At the GGA-PBEsol level, KRbS5 (Cm) (remark: without LO-TO splitting) shows a highest-frequency Γ mode without LO–TO splitting of 489 1/cm.
At the r²SCAN level, Ag3K2CsC6 (C2/m) shows a D_calc of 3.180 g/cc, an average nearest-neighbor distance of 1.903 Å, a length of lattice vector a of 12.23 Å, a b-axis lattice constant of 6.371 Å, a c-axis lattice parameter of 8.250 Å and an interaxial angle β in the conventional cell of 99.69 °.
At the r²SCAN level, monoclinic Cu2SiS3 (uniaxially strained by +3.6% along [001], zero transverse strain) shows a frequency of the lowest Γ-point optical mode (negative values denote imaginary frequencies) of 70.57 1/cm.
According to GW (G₀W₀@HSE06), NiCu2SiO4 (P2/m) (+0.8% uniaxial strain parallel to [001]) has a calculated bandgap energy of 3.36 eV.
At the EAM (force field) level, PdNi5Ti2 (I4/mmm) shows a vt (polycrystal) of 2.311 km s⁻¹ and a ΘD (elastic) of 328.4 K.
At the GGA-PBEsol level, ordered TiIn0.5Al0.5 (P4/mmm) shows a ΘD (elastic) of 434.9 K.
At the GGA-PBEsol level, MnCuGdGe2 (I-4m2) shows an electronic DOS in a window of about ±0.2 eV centered on the Fermi energy of 0.527 states/eV per atom, a spin polarization near EF of -28.32 %, a shear modulus (VRH average) of 57.25 GPa, an E_VRH of 145.5 GPa, a stiffness matrix element C11 of 172.0 GPa and a stiffness matrix element C12 of 55.27 GPa.
According to TASK, akimotoite (magnesium metasilicate) (R-3) (sheared by +4.5% between the [11-20] and [0001] axes) has a calculated bandgap energy of 8.80 eV. In experiments on unstrained MgSiO3 (enstatite, Pbca), the band gap is 8.8 eV (300 K, normal-incidence specular reflectance).